Calculated properties

According to r²SCAN, interstitial F in amorphous InGaZnO4 of low density (5.24 g/cm³) (charge -1, as a fluoride ion, with F bonded to Zn at 1.96 Å, Zn at 2.01 Å) (remark: a learned potential made the glass) has a highest harmonic wavenumber of the defect's atoms, with the host held of 401 cm-1 and a Bader charge of that F of -0.78 e.
According to r²SCAN, oxygen interstitial (O_i) in amorphous In-Ga oxide with In:Ga = 1:1 (charge -2, as an oxide ion, with O bonded to Ga at 1.85 Å, Ga at 1.93 Å, In at 2.20 Å, In at 2.64 Å) (remark: a learned potential made the glass) has a highest harmonic wavenumber of the defect's atoms, with the host held of 652 cm-1 and a Bader charge of that O of -1.34 e.
At the r²SCAN level, substitutional Cl on the O site in amorphous In-Ga-O (In:Ga = 1:2) (charge +1, as a chloride ion, with Cl bonded to Ga at 2.25 Å, Ga at 2.39 Å) (remark: a learned potential made the glass) shows a highest harmonic wavenumber of the defect's atoms, with the host held of 362 cm-1 and a Bader charge of that Cl of -0.66 e.
At the r²SCAN level, oxygen interstitial (O_i) in amorphous Ga-Zn oxide with Ga:Zn = 1:5 (charge -2, as an oxide ion, with O bonded to Ga at 1.94 Å, Zn at 1.94 Å, Zn at 1.96 Å, Zn at 2.27 Å) (remark: a learned potential made the glass) shows a highest harmonic wavenumber of the defect's atoms, with the host held of 543 cm-1 and a Bader charge of that O of -1.32 e.